{"formula": "Ba-alloyed SrTiO3 perovskite with 3 Ba on the Sr sublattice per 4 formula units", "case": "lowest arrangement found, stress-free, space group Pm, pseudocubic axes a ≤ b ≤ c, single domain at 0 K and fixed strain", "xc": "r2SCAN+rVV10 with PBEsol's Born charges and ε∞", "remark": "this method missed its lab check; a lower form of the perovskite cell exists; functionals disagree over twofold along one direction; the cell is polar, so this may be a frozen ferroelectric's response; omits the quantum motion that keeps real SrTiO3 non-polar", "isotropic average of the static dielectric tensor": 69.6, "a-axis static dielectric constant": 78.5, "total (electronic + ionic) dielectric constant along b": 65.1, "static permittivity εc": 65.1}